ZrSnTe3 (space group Pnma)
functional: AMSET without the carriers' screening of phonons (r²SCAN's bands fitted to HSE06's, with spin-orbit coupling)
AMSET-calculated hole mobility μh at 600 K: 12 cm²/(V s)
(S²σ)_max for hole doping (AMSET, T = 600 K): 9.6 μW/(cm K²)
AMSET-predicted Seebeck coefficient α at nh = 10¹⁹ cm⁻³ and T = 600 K: 352 μV K⁻¹
maximum p-type thermoelectric figure of merit at 600 K (assumed κL): 0.47
hole mobility μh at 600 K along the second-highest-mobility axis (AMSET): 2 cm²/(V s)
inverse hole lifetime due to polar phonons in the impurity-free crystal at 600 K: 184.0 per ps

monoclinic Cu4 Mg1 Nb2 Te8 (space group C2), temperature: 600, bands: hse06, carriers: holes, doping: 19
functional: AMSET without the carriers' screening of phonons (r²SCAN's bands fitted to HSE06's, with spin-orbit coupling)
AMSET-calculated hole mobility μh at 600 K: 23 cm²/(V s)
hole mobility μh at 600 K along the second-highest-mobility axis (AMSET): 32 cm²/(V s)
relative contribution of polar optical phonons to hole scattering in the pure crystal at 600 K: 87 %
inverse hole lifetime due to polar phonons in the impurity-free crystal at 600 K: 64.8 per ps
hole drift mobility μ computed using AMSET at a carrier density of 10¹⁹ cm⁻³ and 600 K: 16 cm²/(V s)
σ (p = 10¹⁹ cm⁻³, 600 K, AMSET): 26 S/cm

cubic Cd1 Te2 (space group Pa3̄), temperature: 600, bands: hse06, carriers: holes, doping: 19
functional: AMSET without the carriers' screening of phonons (r²SCAN's bands fitted to HSE06's, with spin-orbit coupling)
AMSET-calculated hole mobility μh at 600 K: 36 cm²/(V s)
hole mobility μh at 600 K along the second-highest-mobility axis (AMSET): 36 cm²/(V s)
relative contribution of polar optical phonons to hole scattering in the pure crystal at 600 K: 95 %
inverse hole lifetime due to polar phonons in the impurity-free crystal at 600 K: 114.7 per ps
hole drift mobility μ computed using AMSET at a carrier density of 10¹⁹ cm⁻³ and 600 K: 33 cm²/(V s)
σ (p = 10¹⁹ cm⁻³, 600 K, AMSET): 53 S/cm

tetragonal Au1 In1 Te4 Zn2 (space group I4̄)
functional: AMSET without the carriers' screening of phonons (r²SCAN's bands fitted to HSE06's, with spin-orbit coupling)
AMSET-calculated hole mobility μh at 600 K: 51 cm²/(V s)
(S²σ)_max for hole doping (AMSET, T = 600 K): 17.0 μW/(cm K²)
AMSET-predicted Seebeck coefficient α at nh = 10¹⁹ cm⁻³ and T = 600 K: 349 μV K⁻¹
maximum p-type thermoelectric figure of merit at 600 K (assumed κL): 0.67
hole mobility μh at 600 K along the second-highest-mobility axis (AMSET): 49 cm²/(V s)
inverse hole lifetime due to polar phonons in the impurity-free crystal at 600 K: 66.8 per ps